First-principles data

TiSn3S2Se6 (space group P3m1, #156), neutral point defect Se_S (site 2 of 2), 36-atom simulation cell, with respect to the elemental phases; GAM (remark: doubtful: it includes the strain energy of another functional's geometry); formation energy E_f: 0.16 eV
Ba3Mg2Al7 (space group C2/m), neutral H interstitial, 36-atom cell, from the pure elements; DFT-HSE06 (remark: doubtful: it includes the strain energy of another functional's geometry); formation energy E_f: 0.08 eV
intermetallic CaMg8Al4 (space group C2/m, #12), neutral point defect V_Mg (12-fold site), 26-atom simulation cell, with respect to the elemental phases; TM (remark: doubtful: it includes the strain energy of another functional's geometry); formation energy E_f: 1.11 eV
Ba2YPdO6 (space group Fm-3m), neutral Pd vacancy, 40-atom cell, from the pure elements; vdW-DF-cx (remark: doubtful: it includes the strain energy of another functional's geometry); formation energy E_f: 8.50 eV